| Crystal | Symmetry | System | Method | Remark | Result |
|---|---|---|---|---|---|
| tetragonal Ga2PdPtCa | I-4m2, #119 | neutral palladium vacancy, supercell of 25 atoms | SCAN+rVV10 | - | mean density of states in a window of roughly ±0.4 eV centred on EF 0.407 states/eV per atom |
| MoPt2-type Pt2W | - | antimony dopant on a tungsten site, 1 of 9 replaced | DFT-HSE06 | - | mean density of states in a window of roughly ±0.4 eV centred on EF 0.387 states/eV per atom |
| cubic perovskite MoBaO3 | - | tellurium dopant on a molybdenum site, Te doping level: 25% | r2SCAN+D3(BJ)+SOC | doubtful: the cell's symmetry or starting geometry may have kept it from a lower structure | mean density of states in a window of roughly ±0.4 eV centred on EF 0.354 states/eV per atom |
| hexagonal Mn2Ge | P63/mmc, #194 | silicon dopant on a germanium site, 1 of 12 replaced | DFT-PBEsol | - | mean density of states in a window of roughly ±0.4 eV centred on EF 0.960 states/eV per atom; spin polarisation in the vicinity of the Fermi level -10.65 %; net spin magnetisation per cell 47.84 μ_B; highest spin magnetic moment among all atomic sites 2.142 μ_B |
| EuPt4In | F-43m | Sr substituting for Eu, 1 in 4 | DFT-HSE06 | - | mean density of states in a window of roughly ±0.4 eV centred on EF 0.375 states/eV per atom; spin polarisation in the vicinity of the Fermi level 21.64 %; net spin magnetisation per cell 20.75 μ_B; highest spin magnetic moment among all atomic sites 6.874 μ_B |
| orthorhombic BiSrAs | Cmcm, #63 | neutral bismuth vacancy, supercell of 30 atoms | DFT-HSE06 | doubtful: the cells may differ in a second way, such as a distortion that only some of them made, so their differences needn't come from the stated change | mean density of states in a window of roughly ±0.4 eV centred on EF 0.319 states/eV per atom |
| hexagonal CrTiP | P-62m, #189 | - | HSE12s | - | mean density of states in a window of roughly ±0.4 eV centred on EF 0.411 states/eV per atom |
| monoclinic AuIr2La2 | P2/m, #10 | - | BLYP | - | mean density of states in a window of roughly ±0.4 eV centred on EF 0.618 states/eV per atom |
| monoclinic Ca2Sr2Si3GeN4 | Pm, #6 | - | DFT-HSE06 | - | mean density of states in a window of roughly ±0.4 eV centred on EF 0.160 states/eV per atom |
| A15 RhCr3 | - | copper dopant on a rhodium site, 1 of 8 replaced | r2SCAN+rVV10 | - | mean density of states in a window of roughly ±0.4 eV centred on EF 1.275 states/eV per atom |
| monoclinic HfSeTe | C2/m, #12 | arsenic dopant on a selenium site, 1 of 12 replaced | rev-vdW-DF2 | - | mean density of states in a window of roughly ±0.4 eV centred on EF 0.176 states/eV per atom |
| monoclinic BiAu2In | Pm, #6 | neutral indium vacancy, supercell of 24 atoms | HISS | - | mean density of states in a window of roughly ±0.4 eV centred on EF 0.347 states/eV per atom |
| La2Pd2PAsO2 | P4mm | - | DFT-r2SCAN | - | mean density of states in a window of roughly ±0.4 eV centred on EF 0.381 states/eV per atom |
| triclinic Ni3B | P1, #1 | - | DFT-r2SCAN | - | mean density of states in a window of roughly ±0.4 eV centred on EF 0.819 states/eV per atom |
| tetragonal Al3AuNi4 | P4/mmm, #123 | lead dopant on an aluminum site (site 1 of 3), 1 of 12 replaced | DFT (LDA) | - | mean density of states in a window of roughly ±0.4 eV centred on EF 0.491 states/eV per atom |
| Ca2Au3Ga4Al | C222 | In substituting for Ga (site 2 of 3), 1 in 12 | AM05 | - | mean density of states in a window of roughly ±0.4 eV centred on EF 0.400 states/eV per atom |
| orthorhombic In3Zn3Sc2 | Pmmm, #47 | lutetium dopant on a scandium site, 1 of 8 replaced | HISS | - | mean density of states in a window of roughly ±0.4 eV centred on EF 0.363 states/eV per atom |
| Zr2CuGe4 | Cmcm | - | SG4 | - | mean density of states in a window of roughly ±0.4 eV centred on EF 0.297 states/eV per atom |
| monoclinic NiPd3Si4 | Pm, #6 | zinc dopant on a silicon site (site 2 of 4), 1 of 16 replaced | DFT (LDA) | - | mean density of states in a window of roughly ±0.4 eV centred on EF 0.274 states/eV per atom |
| monoclinic HfGe2 | C2/c, #15 | tantalum dopant on a hafnium site, 1 of 10 replaced | DFT-HSE06 | - | mean density of states in a window of roughly ±0.4 eV centred on EF 0.283 states/eV per atom |
| YbAgO2 | R-3m | neutral Yb vacancy, 28-atom cell | rMS-RPBEl | - | mean density of states in a window of roughly ±0.4 eV centred on EF 0.599 states/eV per atom |
| hexagonal ZnNi6Ta | P-6m2, #187 | neutral nickel vacancy (site 1 of 2), supercell of 24 atoms | DFT-HSE06 | doubtful: the average over energy may be far from the value at the Fermi level itself, and can even change the other way | mean density of states in a window of roughly ±0.4 eV centred on EF 0.329 states/eV per atom |
| trigonal Co7Rh6Ir | P3m1, #156 | ruthenium dopant on a cobalt site (site 4 of 7), Ru doping level: 14.3% | mBEEF | - | mean density of states in a window of roughly ±0.4 eV centred on EF 1.087 states/eV per atom; spin polarisation in the vicinity of the Fermi level -7.85 %; net spin magnetisation per cell 13.24 μ_B; highest spin magnetic moment among all atomic sites 2.138 μ_B |
| monoclinic BaIrO3 | C2/m | - | DFT-PBEsol | - | mean density of states in a window of roughly ±0.4 eV centred on EF 0.486 states/eV per atom; spin polarisation in the vicinity of the Fermi level -9.60 %; highest spin magnetic moment among all atomic sites 0.444 μ_B |
| monoclinic CrMo2HfN4 | Pm, #6 | neutral hafnium vacancy (site 2 of 2), supercell of 32 atoms | DFT-PBEsol | - | mean density of states in a window of roughly ±0.4 eV centred on EF 0.477 states/eV per atom; spin polarisation in the vicinity of the Fermi level 3.81 %; net spin magnetisation per cell 0.417 μ_B; highest spin magnetic moment among all atomic sites 1.892 μ_B |
| W2Mo7Pt3 | Pm | Ti substituting for Mo (site 3 of 4), 1 in 14 | DFT-PBEsol | - | mean density of states in a window of roughly ±0.4 eV centred on EF 0.870 states/eV per atom |
| A15 SnNb3 | - | strontium dopant on a niobium site, 1 of 24 replaced | AM05 | - | mean density of states in a window of roughly ±0.4 eV centred on EF 1.069 states/eV per atom |
| tetragonal AlMn | P4/mmm, #123 | bismuth dopant on a manganese site, Bi doping level: 25% | DFT-PBEsol | - | mean density of states in a window of roughly ±0.4 eV centred on EF 0.661 states/eV per atom; spin polarisation in the vicinity of the Fermi level -34.64 %; net spin magnetisation per cell 7.72 μ_B; highest spin magnetic moment among all atomic sites 2.812 μ_B |
| orthorhombic NbTaCuSb3 | I212121, #24 | - | mBEEF | - | mean density of states in a window of roughly ±0.4 eV centred on EF 0.526 states/eV per atom; alloy formation enthalpy from the P-4m2 parent compounds CuNb2Sb3 and CuTa2Sb3 -1.223 meV/atom |
| Sr2PdNi3Sn4 | P-4m2 | neutral Sr vacancy, 30-atom cell | r2SCAN+rVV10 | - | mean density of states in a window of roughly ±0.4 eV centred on EF 0.597 states/eV per atom |
| tetragonal Co2RhNb2 | P4/mbm, #127 | - | DFT-HSE06 | - | mean density of states in a window of roughly ±0.4 eV centred on EF 0.425 states/eV per atom |
| trigonal GaZn2Sc3 | P-3m1, #164 | - | DFT-HSE06 | - | mean density of states in a window of roughly ±0.4 eV centred on EF 0.491 states/eV per atom |